Computed values

r2SCAN+rVV10 run on NH2/NH-terminated amorphous Si3N4 (4.3 NH2/nm², 4.3 NH/nm²), reaction Mo(CO)6 → MoC6O6(NH2)* (in which the surface's Si-N bond parts, with what it took from the surface in brackets) at a full inhibitor layer of pivalic acid (bound by tBuCOOH + NH2* → C5H9O2* + NH3; 3.4 per nm²), less one molecule per cell,, 1.16 nm² cell (remark: one patch of a glass that a learned potential made; the slab has a lower form) finished: Bader charge of the reacting Si atom at the transition state = 3.06 e, Bader charge of the reacting N atom at the transition state = -1.21 e, Bader charge of the reacting C atom at the transition state = 0.92 e, Bader charge of the reacting O atom at the transition state = -1.35 e
r2SCAN+rVV10 run on amorphous SiO2 with 4.1 OH per nm², reaction CF3C2H4SH → C3H4F3S* + H* (by S-H scission, opening one of the surface's Si-O bonds), 1.45 nm² cell (remark: one patch of a glass that a learned potential made; the slab has a lower form) finished: Bader charge of the reacting Si atom at the transition state = 3.26 e, Bader charge of the reacting O atom at the transition state = -1.56 e, Bader charge of the reacting S atom at the transition state = -0.56 e, Bader charge of the reacting H atom at the transition state = 0.48 e
r2SCAN+rVV10 run on otherwise hydrogen-covered 4H-SiC(0001), reaction H(g) + CH3* → CH4(g) (abstraction by a radical) at a surface Si atom, a neighbouring Si bears H, 0.98 nm² cell finished: Bader charge of the reacting Si atom at the transition state = 2.48 e, Bader charge of the reacting C atom at the transition state = -0.43 e, Bader charge of the reacting H atom at the transition state = -0.06 e